DFT results

formula  symmetry  system  theory  remark  isotropic ²⁹Si hyperfine coupling a [MHz]  axial ²⁹Si hyperfine coupling b (A∥ = a + 2b) [MHz]
4H-SiC  P63mc  interstitial Co, 4H polytype, charge +1, spin 1, about C3v symmetry, nucleus: Si with 4 C at 1.86 to 1.93 Å and 1 Co at 2.52 Å, 2.52 Å from the atom with the most spin, mean of 3 alike  PBEsol on HSE06 geometries  the isotropic part lacks core polarization  -7.82  -0.81
Si  -  substitutional aluminum neighboring substitutional zinc, charge 0, spin 1/2, about Cs symmetry, nucleus: Si with 1 Zn at 2.32 Å and 3 Si at 2.33 to 2.36 Å, 4.06 Å from the atom with the most spin  PBEsol on HSE06 geometries  the cell is far too small for this state; rough, as it's sensitive to the k-mesh; the isotropic part lacks core polarization  5.40  -1.28
beta-Si₃N₄  -  nitrogen–silicon divacancy, charge 0, spin 1/2, on the N site with 3 Si at a mean 1.73 Å, about Cs symmetry, nucleus: Si with 4 N at 1.63 to 1.77 Å, 4.28 Å from the atom with the most spin, mean of 2 alike  hybrid DFT (HSE06)  the isotropic part lacks core polarization  1.66  -0.42
alpha-quartz SiO₂  -  silicon-site carbon neighboring an oxygen-site vacancy, charge -1, spin 1/2, about C1 symmetry, nucleus: Si with 3 O at 1.61 to 1.65 Å and 1 C at 1.87 Å, 1.87 Å from the atom with the most spin  r2SCAN on HSE06 geometries  the isotropic part lacks core polarization  71.7  -5.76